Relaxed structures from a DFT study of Rh(acac)(CO)2 adsorbed on Rh(211) precovered with 7.9 O per nm²

They can include metastable forms and reference structures, such as a clean host or a free molecule. Learned potentials proposed many of the starting structures, and made any amorphous part.

A slab (C7H7O18Rh121), relaxed in rev-vdW-DF2 with the first 60 atoms held:
153
Lattice="13.4753 0 0 -2.6951 13.2031 0 0 0 27.5" pbc="T T F"
Rh 6.738 0 6
Rh -0.27 1.32 6
Rh 6.199 2.641 6
Rh -0.808 3.961 6
Rh 5.66 5.281 6
Rh -1.347 6.601 6
Rh 5.121 7.922 6
Rh -1.887 9.242 6
Rh 4.582 10.562 6
Rh -2.426 11.883 6
Rh 2.156 0.44 6.778
Rh 8.624 1.76 6.778
Rh 1.617 3.081 6.778
Rh 8.085 4.401 6.778
Rh 1.078 5.721 6.778
Rh 7.546 7.042 6.778
Rh 0.539 8.362 6.778
Rh 7.007 9.682 6.778
Rh 0 11.002 6.778
Rh 6.468 12.323 6.778
Rh 11.05 0.88 7.556
Rh 4.043 2.2 7.556
Rh 10.511 3.521 7.556
Rh 3.504 4.841 7.556
Rh 9.972 6.161 7.556
Rh 2.965 7.482 7.556
Rh 9.433 8.802 7.556
Rh 2.426 10.122 7.556
Rh 8.894 11.443 7.556
Rh 1.887 12.763 7.556
Rh 0 0 8.334
Rh 6.468 1.32 8.334
Rh -0.539 2.641 8.334
Rh 5.929 3.961 8.334
Rh -1.078 5.281 8.334
Rh 5.39 6.601 8.334
Rh -1.617 7.922 8.334
Rh 4.851 9.242 8.334
Rh -2.156 10.562 8.334
Rh 4.312 11.883 8.334
Rh 8.894 0.44 9.112
Rh 1.887 1.76 9.112
Rh 8.355 3.081 9.112
Rh 1.347 4.401 9.112
Rh 7.816 5.721 9.112
Rh 0.808 7.042 9.112
Rh 7.277 8.362 9.112
Rh 0.27 9.682 9.112
Rh 6.738 11.002 9.112
Rh -0.269 12.323 9.112
Rh 4.312 0.88 9.89
Rh 10.78 2.2 9.89
Rh 3.773 3.521 9.89
Rh 10.241 4.841 9.89
Rh 3.234 6.161 9.89
Rh 9.702 7.482 9.89
Rh 2.695 8.802 9.89
Rh 9.163 10.122 9.89
Rh 2.156 11.443 9.89
Rh 8.624 12.763 9.89
Rh 12.654 3.973 10.615
Rh 5.653 5.25 10.639
Rh 12.106 6.632 10.636
Rh 5.118 7.906 10.611
Rh 11.032 11.902 10.644
Rh 4.041 13.185 10.641
Rh 13.189 1.353 10.657
Rh 6.19 2.615 10.686
Rh 11.565 9.269 10.676
Rh 4.561 10.53 10.677
Rh 2.148 0.456 11.375
Rh 8.085 4.38 11.366
Rh 1.063 5.75 11.396
Rh 7.533 7.018 11.402
Rh 0.526 8.387 11.385
Rh 6.972 9.654 11.423
Rh -0.035 11.004 11.45
Rh 6.458 12.307 11.385
Rh 8.605 1.74 11.458
Rh 1.584 3.086 11.459
Rh 11.047 0.869 12.153
Rh 4.036 2.222 12.17
Rh 10.48 3.535 12.206
Rh 3.51 4.844 12.157
Rh 9.965 6.147 12.2
Rh 2.941 7.473 12.19
Rh 9.44 8.77 12.168
Rh 2.401 10.104 12.231
Rh 8.87 11.428 12.192
Rh 1.879 12.781 12.18
Rh -1.06 5.355 12.894
Rh 5.401 6.529 12.907
Rh 13.434 0.112 12.978
Rh 4.842 9.112 13.033
Rh 4.298 11.766 12.989
Rh 6.501 1.215 13.074
Rh -0.551 2.773 13.057
Rh 5.892 3.895 13.119
Rh 11.797 7.954 13.071
Rh 11.259 10.656 13.084
Rh 1.286 4.557 13.714
Rh 7.787 5.633 13.682
Rh 0.824 7.137 13.732
Rh 7.265 8.25 13.715
Rh 6.77 10.875 13.741
Rh -0.276 12.419 13.723
Rh 8.925 0.366 13.813
Rh 8.401 3.02 13.781
Rh 0.195 9.797 13.815
Rh 1.83 1.902 13.867
O 1.036 0.269 14.637
Rh 4.269 1.161 14.621
Rh 10.795 2.038 14.553
Rh 3.71 3.75 14.553
Rh 3.434 6.453 14.638
Rh 9.642 7.249 14.624
Rh 9.098 9.877 14.64
Rh 2.2 11.819 14.641
O 5.4 11.905 14.633
Rh 8.801 12.537 14.631
O 7.069 4.107 14.731
Rh 10.807 4.729 14.718
O -0.564 8.142 14.696
O 4.351 8.189 14.744
O 5.948 0.29 14.872
O 12.182 3.311 14.921
O 10.355 11.296 14.861
Rh 2.686 9.178 14.965
O 2.318 4.989 15.325
O 1.178 10.359 15.425
O 10.142 0.452 15.458
O 2.942 2.185 15.524
O 8.197 8.379 15.471
O 10.487 6.128 15.872
H 4.48 11.525 17.023
H 6.087 10.731 17.113
O 7.631 5.711 17.203
C 6.513 5.962 17.175
C 3.011 9.283 17.195
Rh 4.709 6.411 17.304
H 0.264 7.339 17.261
C 4.441 9.382 17.335
O 5.23 8.392 17.361
H 0.362 9.129 17.358
H 2.473 10.216 17.378
C 2.257 8.089 17.472
C 5.064 10.734 17.51
C 4.325 4.622 17.619
O 2.761 6.923 17.611
C 0.782 8.188 17.728
O 4.125 3.545 17.965
H 5.116 10.954 18.59
H 0.618 8.121 18.817

A slab (C7H7O18Rh121), relaxed in rev-vdW-DF2 with the first 60 atoms held:
153
Lattice="13.4753 0 0 -2.6951 13.2031 0 0 0 27.5" pbc="T T F"
Rh 6.738 0 6
Rh -0.27 1.32 6
Rh 6.199 2.641 6
Rh -0.808 3.961 6
Rh 5.66 5.281 6
Rh -1.347 6.601 6
Rh 5.121 7.922 6
Rh -1.887 9.242 6
Rh 4.582 10.562 6
Rh -2.426 11.883 6
Rh 2.156 0.44 6.778
Rh 8.624 1.76 6.778
Rh 1.617 3.081 6.778
Rh 8.085 4.401 6.778
Rh 1.078 5.721 6.778
Rh 7.546 7.042 6.778
Rh 0.539 8.362 6.778
Rh 7.007 9.682 6.778
Rh 0 11.002 6.778
Rh 6.468 12.323 6.778
Rh 11.05 0.88 7.556
Rh 4.043 2.2 7.556
Rh 10.511 3.521 7.556
Rh 3.504 4.841 7.556
Rh 9.972 6.161 7.556
Rh 2.965 7.482 7.556
Rh 9.433 8.802 7.556
Rh 2.426 10.122 7.556
Rh 8.894 11.443 7.556
Rh 1.887 12.763 7.556
Rh 0 0 8.334
Rh 6.468 1.32 8.334
Rh -0.539 2.641 8.334
Rh 5.929 3.961 8.334
Rh -1.078 5.281 8.334
Rh 5.39 6.601 8.334
Rh -1.617 7.922 8.334
Rh 4.851 9.242 8.334
Rh -2.156 10.562 8.334
Rh 4.312 11.883 8.334
Rh 8.894 0.44 9.112
Rh 1.887 1.76 9.112
Rh 8.355 3.081 9.112
Rh 1.347 4.401 9.112
Rh 7.816 5.721 9.112
Rh 0.808 7.042 9.112
Rh 7.277 8.362 9.112
Rh 0.27 9.682 9.112
Rh 6.738 11.002 9.112
Rh -0.269 12.323 9.112
Rh 4.312 0.88 9.89
Rh 10.78 2.2 9.89
Rh 3.773 3.521 9.89
Rh 10.241 4.841 9.89
Rh 3.234 6.161 9.89
Rh 9.702 7.482 9.89
Rh 2.695 8.802 9.89
Rh 9.163 10.122 9.89
Rh 2.156 11.443 9.89
Rh 8.624 12.763 9.89
Rh 12.656 3.972 10.619
Rh 5.651 5.248 10.645
Rh 12.103 6.63 10.638
Rh 5.116 7.905 10.609
Rh 11.031 11.905 10.644
Rh 4.039 13.184 10.647
Rh 13.193 1.353 10.662
Rh 6.19 2.613 10.685
Rh 11.559 9.269 10.679
Rh 4.565 10.532 10.673
Rh 2.156 0.452 11.387
Rh 8.083 4.377 11.368
Rh 1.061 5.744 11.399
Rh 7.53 7.016 11.405
Rh 0.516 8.383 11.371
Rh 6.974 9.652 11.42
Rh -0.039 11.017 11.427
Rh 6.459 12.307 11.383
Rh 8.61 1.738 11.454
Rh 1.586 3.084 11.469
Rh 11.054 0.867 12.156
Rh 4.035 2.22 12.161
Rh 10.481 3.532 12.204
Rh 3.514 4.835 12.155
Rh 9.959 6.142 12.202
Rh 2.93 7.492 12.171
Rh 9.434 8.77 12.165
Rh 2.389 10.124 12.196
Rh 8.869 11.431 12.192
Rh 1.893 12.748 12.244
Rh -1.063 5.356 12.9
Rh 5.393 6.524 12.908
Rh 13.451 0.106 12.982
Rh 4.868 9.117 13.026
Rh 4.294 11.763 12.995
Rh 6.528 1.212 13.057
Rh -0.549 2.78 13.061
Rh 5.89 3.881 13.133
Rh 11.777 7.948 13.082
Rh 11.254 10.658 13.08
Rh 1.302 4.568 13.734
Rh 7.775 5.631 13.69
Rh 0.772 7.141 13.729
Rh 7.278 8.251 13.714
Rh 6.768 10.878 13.74
Rh -0.218 12.4 13.74
Rh 8.934 0.358 13.816
Rh 8.412 3.022 13.784
Rh 0.17 9.787 13.755
Rh 1.822 1.898 13.886
O 1.066 0.235 14.638
Rh 4.268 1.179 14.579
Rh 10.805 2.031 14.556
Rh 3.691 3.726 14.572
Rh 3.346 6.411 14.566
Rh 9.631 7.239 14.633
Rh 2.68 9.014 14.645
Rh 9.111 9.874 14.634
O 5.378 11.892 14.637
Rh 8.809 12.537 14.631
O 7.078 4.099 14.737
Rh 10.791 4.719 14.719
O 4.398 8.091 14.742
O -0.59 8.161 14.716
O 6.042 0.522 14.899
O 12.184 3.316 14.92
O 10.363 11.296 14.866
Rh 2.354 11.939 14.916
O 1.365 10.295 15.222
O 2.337 4.976 15.389
O 10.149 0.448 15.465
O 8.204 8.39 15.476
O 2.936 2.152 15.553
O 10.404 6.079 15.894
H 7.498 0.157 16.891
H -0.804 11.957 17.004
H 5.109 0.052 17.225
C 2.424 12.163 17.183
H 5.829 11.939 17.298
C 3.719 11.568 17.398
H 2.805 0.213 17.488
O 0.4 6.711 17.54
C 1.209 7.521 17.537
Rh 2.511 8.857 17.537
C 4.903 12.476 17.534
C 3.839 7.561 17.564
O 3.933 10.324 17.574
C 1.197 11.535 17.594
O 4.676 6.781 17.672
C -0.055 12.355 17.709
O 1.079 10.301 17.864
H 4.95 12.817 18.582
H -0.472 12.239 18.72

A slab (C7H7O18Rh121), relaxed in rev-vdW-DF2 with the first 60 atoms held:
153
Lattice="13.4753 0 0 -2.6951 13.2031 0 0 0 27.5" pbc="T T F"
Rh 6.738 0 6
Rh -0.27 1.32 6
Rh 6.199 2.641 6
Rh -0.808 3.961 6
Rh 5.66 5.281 6
Rh -1.347 6.601 6
Rh 5.121 7.922 6
Rh -1.887 9.242 6
Rh 4.582 10.562 6
Rh -2.426 11.883 6
Rh 2.156 0.44 6.778
Rh 8.624 1.76 6.778
Rh 1.617 3.081 6.778
Rh 8.085 4.401 6.778
Rh 1.078 5.721 6.778
Rh 7.546 7.042 6.778
Rh 0.539 8.362 6.778
Rh 7.007 9.682 6.778
Rh 0 11.002 6.778
Rh 6.468 12.323 6.778
Rh 11.05 0.88 7.556
Rh 4.043 2.2 7.556
Rh 10.511 3.521 7.556
Rh 3.504 4.841 7.556
Rh 9.972 6.161 7.556
Rh 2.965 7.482 7.556
Rh 9.433 8.802 7.556
Rh 2.426 10.122 7.556
Rh 8.894 11.443 7.556
Rh 1.887 12.763 7.556
Rh 0 0 8.334
Rh 6.468 1.32 8.334
Rh -0.539 2.641 8.334
Rh 5.929 3.961 8.334
Rh -1.078 5.281 8.334
Rh 5.39 6.601 8.334
Rh -1.617 7.922 8.334
Rh 4.851 9.242 8.334
Rh -2.156 10.562 8.334
Rh 4.312 11.883 8.334
Rh 8.894 0.44 9.112
Rh 1.887 1.76 9.112
Rh 8.355 3.081 9.112
Rh 1.347 4.401 9.112
Rh 7.816 5.721 9.112
Rh 0.808 7.042 9.112
Rh 7.277 8.362 9.112
Rh 0.27 9.682 9.112
Rh 6.738 11.002 9.112
Rh -0.269 12.323 9.112
Rh 4.312 0.88 9.89
Rh 10.78 2.2 9.89
Rh 3.773 3.521 9.89
Rh 10.241 4.841 9.89
Rh 3.234 6.161 9.89
Rh 9.702 7.482 9.89
Rh 2.695 8.802 9.89
Rh 9.163 10.122 9.89
Rh 2.156 11.443 9.89
Rh 8.624 12.763 9.89
Rh 6.192 2.625 10.608
Rh 12.112 6.609 10.639
Rh 5.116 7.904 10.643
Rh -1.889 9.256 10.616
Rh 11.033 11.893 10.635
Rh 4.039 13.172 10.629
Rh 13.196 1.332 10.668
Rh 12.641 3.977 10.672
Rh 5.648 5.246 10.669
Rh 4.575 10.533 10.687
Rh 2.142 0.446 11.376
Rh 8.621 1.734 11.399
Rh 1.593 3.086 11.405
Rh 8.053 4.377 11.424
Rh 7.546 7.033 11.382
Rh 0.535 8.374 11.368
Rh -0.015 11.01 11.441
Rh 6.466 12.304 11.38
Rh 1.038 5.719 11.452
Rh 6.979 9.668 11.496
Rh 11.05 0.869 12.23
Rh 3.993 2.2 12.183
Rh 10.508 3.493 12.161
Rh 3.482 4.849 12.16
Rh 9.945 6.154 12.179
Rh 2.948 7.49 12.184
Rh 9.442 8.801 12.157
Rh 2.41 10.161 12.192
Rh 8.885 11.457 12.189
Rh 1.88 12.773 12.206
Rh 6.495 1.26 12.877
Rh 13.44 0.003 13.032
Rh 12.866 2.691 13.046
Rh 5.933 3.839 13.043
Rh 5.407 6.496 12.988
Rh 11.83 8.014 12.958
Rh 11.271 10.592 12.961
Rh 12.335 5.362 13.08
Rh 4.862 9.127 13.083
Rh 4.268 11.83 13.076
Rh 8.848 0.382 13.71
Rh 8.342 2.986 13.702
Rh 7.853 5.613 13.743
Rh 0.781 7.13 13.726
Rh -0.254 12.407 13.713
Rh 1.304 4.558 13.832
Rh 7.337 8.289 13.845
Rh 0.182 9.829 13.825
Rh 1.899 1.839 13.893
Rh 6.708 10.921 13.879
Rh 4.476 1.068 14.446
Rh 9.284 10.068 14.484
Rh 3.758 3.706 14.614
Rh 10.181 4.647 14.623
Rh 3.301 6.426 14.631
O 6.503 6.651 14.648
Rh 9.938 7.286 14.615
O -0.595 8.191 14.641
Rh 2.614 8.984 14.589
O 1.069 0.194 14.679
Rh 10.723 2.086 14.725
O 0.459 2.977 14.668
Rh 2.151 11.656 14.744
O 5.324 12.11 14.718
Rh 8.689 12.709 14.651
O 5.448 2.844 14.815
O 11.468 6.022 14.871
O 4.296 8.13 14.852
O 8.647 8.425 15.419
O 9.258 3.161 15.457
O 2.472 4.875 15.454
O 1.278 10.016 15.474
O 7.944 11.154 15.48
O 11.954 1.013 15.619
H -2.144 11.11 16.29
C 2.978 11.725 16.589
Rh 4.493 0.12 16.916
C 6.085 1.079 16.97
O 0.137 12.184 17.043
O 7.081 1.634 17.091
O 3.716 11.052 17.197
C -2.082 11.488 17.327
C -1.045 12.57 17.384
H 1.714 3.752 17.479
H 10.404 11.841 17.642
O 3.477 1.689 17.727
C 1.307 0.665 17.779
C 2.201 1.73 17.931
H 0.255 0.863 17.978
H -1.768 10.641 17.955
C 1.691 3.079 18.352
H 0.664 3.028 18.73
H 2.355 3.51 19.113

A slab (C7H7O18Rh121), relaxed in rev-vdW-DF2 with the first 60 atoms held:
153
Lattice="13.4753 0 0 -2.6951 13.2031 0 0 0 27.5" pbc="T T F"
Rh 6.738 0 6
Rh -0.27 1.32 6
Rh 6.199 2.641 6
Rh -0.808 3.961 6
Rh 5.66 5.281 6
Rh -1.347 6.601 6
Rh 5.121 7.922 6
Rh -1.887 9.242 6
Rh 4.582 10.562 6
Rh -2.426 11.883 6
Rh 2.156 0.44 6.778
Rh 8.624 1.76 6.778
Rh 1.617 3.081 6.778
Rh 8.085 4.401 6.778
Rh 1.078 5.721 6.778
Rh 7.546 7.042 6.778
Rh 0.539 8.362 6.778
Rh 7.007 9.682 6.778
Rh 0 11.002 6.778
Rh 6.468 12.323 6.778
Rh 11.05 0.88 7.556
Rh 4.043 2.2 7.556
Rh 10.511 3.521 7.556
Rh 3.504 4.841 7.556
Rh 9.972 6.161 7.556
Rh 2.965 7.482 7.556
Rh 9.433 8.802 7.556
Rh 2.426 10.122 7.556
Rh 8.894 11.443 7.556
Rh 1.887 12.763 7.556
Rh 0 0 8.334
Rh 6.468 1.32 8.334
Rh -0.539 2.641 8.334
Rh 5.929 3.961 8.334
Rh -1.078 5.281 8.334
Rh 5.39 6.601 8.334
Rh -1.617 7.922 8.334
Rh 4.851 9.242 8.334
Rh -2.156 10.562 8.334
Rh 4.312 11.883 8.334
Rh 8.894 0.44 9.112
Rh 1.887 1.76 9.112
Rh 8.355 3.081 9.112
Rh 1.347 4.401 9.112
Rh 7.816 5.721 9.112
Rh 0.808 7.042 9.112
Rh 7.277 8.362 9.112
Rh 0.27 9.682 9.112
Rh 6.738 11.002 9.112
Rh -0.269 12.323 9.112
Rh 4.312 0.88 9.89
Rh 10.78 2.2 9.89
Rh 3.773 3.521 9.89
Rh 10.241 4.841 9.89
Rh 3.234 6.161 9.89
Rh 9.702 7.482 9.89
Rh 2.695 8.802 9.89
Rh 9.163 10.122 9.89
Rh 2.156 11.443 9.89
Rh 8.624 12.763 9.89
Rh 6.195 2.622 10.607
Rh 12.11 6.622 10.646
Rh 5.116 7.903 10.645
Rh 11.029 11.9 10.635
Rh 4.042 13.168 10.63
Rh 13.193 1.342 10.657
Rh 12.641 3.986 10.675
Rh 5.649 5.245 10.668
Rh 11.572 9.28 10.657
Rh 4.569 10.533 10.689
Rh 2.145 0.448 11.373
Rh 8.622 1.729 11.401
Rh 1.596 3.089 11.405
Rh 8.053 4.367 11.425
Rh 7.538 7.024 11.383
Rh 0.53 8.381 11.376
Rh 6.461 12.298 11.365
Rh 1.036 5.726 11.452
Rh 6.98 9.659 11.463
Rh -0.028 11.016 11.456
Rh 9.419 8.781 12.144
Rh 11.046 0.869 12.197
Rh 4.004 2.198 12.183
Rh 10.507 3.494 12.162
Rh 3.475 4.845 12.159
Rh 9.942 6.145 12.187
Rh 2.948 7.494 12.186
Rh 2.411 10.16 12.191
Rh 8.862 11.449 12.195
Rh 1.902 12.768 12.208
Rh 6.505 1.246 12.878
Rh -0.009 0.103 12.982
Rh 5.952 3.818 13.047
Rh 5.392 6.473 12.984
Rh 11.806 8.032 12.977
Rh 12.849 2.707 13.062
Rh 12.333 5.389 13.082
Rh 4.874 9.128 13.079
Rh 11.28 10.671 13.052
Rh 4.297 11.812 13.12
Rh 8.881 0.342 13.691
Rh 8.364 2.958 13.717
Rh 7.856 5.58 13.746
Rh 0.777 7.148 13.732
Rh -0.218 12.454 13.72
Rh 1.293 4.575 13.838
Rh 7.291 8.258 13.821
Rh 0.208 9.851 13.831
Rh 6.791 10.929 13.801
Rh 1.928 1.903 13.898
Rh 4.498 1.079 14.45
Rh 3.774 3.743 14.62
Rh 10.209 4.579 14.631
Rh 3.3 6.447 14.64
O 6.475 6.589 14.642
Rh 9.884 7.239 14.638
O -0.6 8.224 14.639
Rh 2.618 8.994 14.594
Rh 9.172 9.895 14.559
O 1.112 0.27 14.657
Rh 10.725 1.93 14.679
O 0.439 2.996 14.683
O 5.459 12.033 14.737
Rh 8.98 12.539 14.669
O 5.454 2.868 14.818
Rh 2.172 11.668 14.755
O 11.444 6.014 14.863
O 4.303 8.146 14.854
O 10.499 11.216 14.893
O 9.309 3.095 15.467
O 2.466 4.896 15.452
O 8.506 8.329 15.468
O 1.293 10.034 15.487
O 11.493 0.736 15.891
C 3.03 11.744 16.585
Rh 4.523 0.124 16.92
C 6.091 1.12 16.94
H -1.712 10.546 17.01
O 7.079 1.69 17.065
O 3.782 11.081 17.188
O 0.229 12.124 17.163
H 1.634 3.662 17.352
C -0.945 12.464 17.571
O 3.464 1.686 17.693
H 10.539 11.642 17.746
C -1.889 11.316 17.772
C 1.346 0.57 17.863
C 2.189 1.685 17.915
H 0.295 0.725 18.1
C 1.627 3.034 18.258
H 0.599 2.965 18.632
H -1.689 10.867 18.759
H 2.268 3.529 19

A slab (C7H7O18Rh121), relaxed in rev-vdW-DF2 with the first 60 atoms held:
153
Lattice="13.4753 0 0 -2.6951 13.2031 0 0 0 27.5" pbc="T T F"
Rh 6.738 0 6
Rh -0.27 1.32 6
Rh 6.199 2.641 6
Rh -0.808 3.961 6
Rh 5.66 5.281 6
Rh -1.347 6.601 6
Rh 5.121 7.922 6
Rh -1.887 9.242 6
Rh 4.582 10.562 6
Rh -2.426 11.883 6
Rh 2.156 0.44 6.778
Rh 8.624 1.76 6.778
Rh 1.617 3.081 6.778
Rh 8.085 4.401 6.778
Rh 1.078 5.721 6.778
Rh 7.546 7.042 6.778
Rh 0.539 8.362 6.778
Rh 7.007 9.682 6.778
Rh 0 11.002 6.778
Rh 6.468 12.323 6.778
Rh 11.05 0.88 7.556
Rh 4.043 2.2 7.556
Rh 10.511 3.521 7.556
Rh 3.504 4.841 7.556
Rh 9.972 6.161 7.556
Rh 2.965 7.482 7.556
Rh 9.433 8.802 7.556
Rh 2.426 10.122 7.556
Rh 8.894 11.443 7.556
Rh 1.887 12.763 7.556
Rh 0 0 8.334
Rh 6.468 1.32 8.334
Rh -0.539 2.641 8.334
Rh 5.929 3.961 8.334
Rh -1.078 5.281 8.334
Rh 5.39 6.601 8.334
Rh -1.617 7.922 8.334
Rh 4.851 9.242 8.334
Rh -2.156 10.562 8.334
Rh 4.312 11.883 8.334
Rh 8.894 0.44 9.112
Rh 1.887 1.76 9.112
Rh 8.355 3.081 9.112
Rh 1.347 4.401 9.112
Rh 7.816 5.721 9.112
Rh 0.808 7.042 9.112
Rh 7.277 8.362 9.112
Rh 0.27 9.682 9.112
Rh 6.738 11.002 9.112
Rh -0.269 12.323 9.112
Rh 4.312 0.88 9.89
Rh 10.78 2.2 9.89
Rh 3.773 3.521 9.89
Rh 10.241 4.841 9.89
Rh 3.234 6.161 9.89
Rh 9.702 7.482 9.89
Rh 2.695 8.802 9.89
Rh 9.163 10.122 9.89
Rh 2.156 11.443 9.89
Rh 8.624 12.763 9.89
Rh 12.656 3.974 10.62
Rh 5.65 5.247 10.64
Rh 12.105 6.63 10.637
Rh 5.12 7.905 10.612
Rh 11.031 11.904 10.645
Rh 4.043 13.187 10.641
Rh 13.192 1.354 10.66
Rh 6.178 2.612 10.707
Rh 11.56 9.268 10.675
Rh 4.574 10.531 10.661
Rh 2.152 0.466 11.379
Rh 8.085 4.38 11.367
Rh 1.066 5.747 11.398
Rh 7.533 7.016 11.405
Rh 0.52 8.383 11.379
Rh 6.976 9.654 11.425
Rh 6.467 12.311 11.378
Rh 8.601 1.74 11.458
Rh 1.591 3.092 11.46
Rh -0.048 11.002 11.458
Rh 11.048 0.869 12.154
Rh 10.486 3.529 12.209
Rh 3.522 4.835 12.151
Rh 9.962 6.144 12.202
Rh 2.941 7.491 12.178
Rh 9.437 8.773 12.167
Rh 2.396 10.139 12.16
Rh 8.863 11.431 12.191
Rh 1.867 12.771 12.164
Rh 4.052 2.173 12.284
Rh -1.059 5.36 12.901
Rh 5.398 6.527 12.911
Rh 13.436 0.105 12.978
Rh 4.872 9.116 13.04
Rh 4.335 11.77 12.97
Rh 6.474 1.192 13.079
Rh -0.535 2.784 13.068
Rh 5.891 3.881 13.139
Rh 11.781 7.96 13.073
Rh 11.247 10.654 13.081
Rh 1.314 4.583 13.725
Rh 7.78 5.628 13.688
Rh 0.777 7.154 13.733
Rh 7.28 8.247 13.715
Rh 6.768 10.881 13.746
Rh -0.265 12.402 13.731
Rh 8.914 0.366 13.819
Rh 1.833 1.876 13.819
Rh 8.402 3.011 13.781
Rh 0.176 9.808 13.859
Rh 3.697 3.747 14.531
O 1.043 0.253 14.636
Rh 10.805 2.036 14.552
Rh 3.372 6.463 14.594
Rh 9.637 7.239 14.631
Rh 2.672 9.047 14.595
Rh 9.105 9.874 14.642
Rh 2.222 11.748 14.556
Rh 8.809 12.537 14.639
O 7.079 4.099 14.74
Rh 10.803 4.72 14.724
O -0.606 8.154 14.71
O 5.394 11.906 14.651
O 5.869 0.268 14.773
O 4.368 8.154 14.813
O 12.19 3.312 14.927
O 10.361 11.293 14.869
Rh 4.17 1.14 15.074
O 2.369 5.01 15.368
O 1.378 10.189 15.431
O 10.141 0.454 15.451
O 2.716 2.339 15.543
O 8.203 8.382 15.474
O 10.412 6.082 15.894
H -1.063 11.848 16.81
H 6.825 1.078 16.988
H 6.667 2.864 17.102
C 4.236 0.547 17.215
H 2.227 12.899 17.175
H 0.551 11.272 17.328
C 6.363 1.904 17.543
C 2.873 0.201 17.568
C 4.862 1.809 17.557
C -0.26 11.97 17.557
O 1.993 1.036 17.922
O 4.238 2.846 17.949
Rh 2.191 3.08 18.01
C 0.358 3.292 18.102
O 12.69 3.412 18.144
C 2.375 4.897 18.274
O 2.506 6.026 18.451
H -0.698 11.731 18.537
H 6.722 1.887 18.585
